Q: What does transition-state theory on optB88-vdW//r2SCAN+rVV10 give for the reaction [C6H6N]* + ZrCl4 → Cl* + [C6H6N]ZrCl3* at a full inhibitor layer of aniline (bound by aniline → C6H6N* + ½ H2; 2.7 per nm²) on clean tungsten (110) surface (1.48 nm² cell, gas at 10 Pa) (remark: not checked against measurements; from a constrained structure, not a true saddle; the product can fall back, so it assumes a further step that takes 1 s; with estimated vibrations)?
A: The log10 of the net rate per site in s⁻¹, ignoring competing reactions (150 °C) is -1.4, the log10 of the net rate per site in s⁻¹, ignoring competing reactions (250 °C) is -3.8 and the log10 of the net rate per site in s⁻¹, ignoring competing reactions (350 °C) is -5.4.

Q: What does transition-state theory on rev-vdW-DF2//r2SCAN+rVV10 give for the reaction Hf(NEtMe)4 → HfC12H32N4(H)* (in which the surface's O-H bond parts, with what it took from the surface in brackets; Hf(NEtMe)4 = tetrakis(ethylmethylamido)hafnium) at a full inhibitor layer of butanethiol (bound by BuSH + OH* → C4H9S* + H2O; 3.3 per nm²) on non-crystalline HfO2 with 6.7 surface OH groups per square nanometer (1.19 nm² cell, gas at 10 Pa) (remark: not checked against measurements; from a constrained structure, not a true saddle; one patch of a glass that a learned potential made; the product can fall back, so it assumes a further step that takes 1 s; the top may be a constrained point on the way into the layer; with estimated vibrations)?
A: The log10 of the net rate per site in s⁻¹, ignoring competing reactions (250 °C) is -8.8 and the log10 of the net rate per site in s⁻¹, ignoring competing reactions (350 °C) is -10.3.

Task: estimate the transition-state theory on r2SCAN+rVV10 result for the reaction C2H2N3* + H2O → triazole + OH* at a full inhibitor layer of 1,2,4-triazole (bound by triazole → C2H2N3* + ½ H2; 5.4 per nm²) on clean copper (111) surface (1.48 nm² cell, gas at 10 Pa) (remark: this method missed its lab check on layers' densities and losses; an upper limit; from a constrained structure, not a true saddle; includes a rearrangement of the surface; other bonds change too; the loss may only thin the layer; with estimated vibrations).
Answer: log10 of the net rate per site in s⁻¹, ignoring competing reactions (150 °C) -0.9, log10 of the net rate per site in s⁻¹, ignoring competing reactions (250 °C) 0.4, log10 of the net rate per site in s⁻¹, ignoring competing reactions (350 °C) 1.4 and log10 of the net rate per site in s⁻¹, ignoring competing reactions (450 °C) 2.0

Q: What does transition-state theory on r2SCAN+rVV10 give for the reaction Cu(dmap)2 → Cu(dmap)* + dmap* (Cu(dmap)2 = bis(1-dimethylamino-2-propoxo)copper) at a full inhibitor layer of aniline (bound by aniline → C6H6N* + ½ H2; 4.5 per nm²) on clean (100) surface of TiN (1.78 nm² cell, gas at 10 Pa) (remark: not checked against measurements; a surface atom is drawn up, over an unknown barrier; from a constrained structure, not a true saddle; its electronic state is in doubt; the final products' energy is unknown; with estimated vibrations)?
A: The log10 of the net rate per site in s⁻¹, ignoring competing reactions (150 °C) is -50.0, the log10 of the net rate per site in s⁻¹, ignoring competing reactions (250 °C) is -41.0 and the log10 of the net rate per site in s⁻¹, ignoring competing reactions (350 °C) is -34.9.

Q: What does transition-state theory on optB88-vdW//r2SCAN+rVV10 give for the reaction Ru(chd)(CO)2* + H2 → Ru(chd)(CO)(H2)* + CO on amorphous Ta2O5 with 4.7 OH/nm² after Ru(chd)(CO)3 → Ru(chd)(CO)2* + CO (1.27 nm² cell, gas at 10 Pa) (remark: not checked against measurements; one patch of a glass that a learned potential made; the ligand could probably leave far faster unaided; the precursor's own reaction is doubtful; the slab has a lower form; with estimated vibrations)?
A: The log10 of the net rate per site in s⁻¹, ignoring competing reactions (150 °C) is -15.6, the log10 of the net rate per site in s⁻¹, ignoring competing reactions (250 °C) is -11.9, the log10 of the net rate per site in s⁻¹, ignoring competing reactions (350 °C) is -9.3 and the log10 of the net rate per site in s⁻¹, ignoring competing reactions (450 °C) is -7.5.

Task: estimate the transition-state theory on ωB97M-V//r2SCAN+rVV10 result for the reaction O-[C10H23Si]* + HfCp(NMe2)3 → O-Hf(C5H5)(NMe2)2* + [C10H23Si]NMe2 (HfCp(NMe2)3 = (cyclopentadienyl)tris(dimethylamido)hafnium) at a full inhibitor layer of (dimethylamino)dimethyl(octyl)silane (bound by SiMe2(nOct)(NMe2) + H* → SiC10H23* + C2H7N; 2.8 per nm²), less one molecule per cell, on non-crystalline SiO2 with 4.1 surface OH groups per square nanometer (1.45 nm² cell, gas at 10 Pa) (remark: not checked against measurements; one patch of a glass that a learned potential made; the reference layer relaxed to a lower form; the slab has a lower form; with estimated vibrations).
Answer: log10 of the net rate per site in s⁻¹, ignoring competing reactions (150 °C) -26.2, log10 of the net rate per site in s⁻¹, ignoring competing reactions (250 °C) -22.4 and log10 of the net rate per site in s⁻¹, ignoring competing reactions (350 °C) -19.7

Task: estimate the transition-state theory on ωB97M-V//r2SCAN+rVV10 result for the reaction O-[C3H9Si]* + InCp → O-In* + [C3H9Si]C5H5 (InCp = (cyclopentadienyl)indium) at a full inhibitor layer of (dimethylamino)trimethylsilane (bound by SiMe3(NMe2) + H* → SiC3H9* + C2H7N; 2.7 per nm²), less one molecule per cell, on non-crystalline Al2O3 with 7.2 surface OH groups per square nanometer (1.11 nm² cell, gas at 10 Pa) (remark: not checked against measurements; one patch of a glass that a learned potential made; the slab has a lower form; with estimated vibrations).
Answer: log10 of the net rate per site in s⁻¹, ignoring competing reactions (150 °C) -18.4, log10 of the net rate per site in s⁻¹, ignoring competing reactions (250 °C) -14.8 and log10 of the net rate per site in s⁻¹, ignoring competing reactions (350 °C) -12.4

Q: What does transition-state theory on r2SCAN+rVV10 give for the reaction [C6H6N]* + MoCl5 → Cl* + [C6H6N]MoCl4* at a full inhibitor layer of aniline (bound by aniline → C6H6N* + ½ H2; 3.3 per nm²) on clean ruthenium (10-10) surface (0.92 nm² cell, gas at 10 Pa) (remark: not checked against measurements; each molecule is taken to wait as the bound ion; its electronic state is in doubt; r2SCAN+rVV10's magnetism here may be an artefact; the adsorbed precursor is ionized, so this holds only at about one per cell; the product can fall back, so it assumes a further step that takes 1 s; with estimated vibrations)?
A: The log10 of the net rate per site in s⁻¹, ignoring competing reactions (250 °C) is -4.3, the log10 of the net rate per site in s⁻¹, ignoring competing reactions (400 °C) is -3.8 and the log10 of the net rate per site in s⁻¹, ignoring competing reactions (550 °C) is -4.3.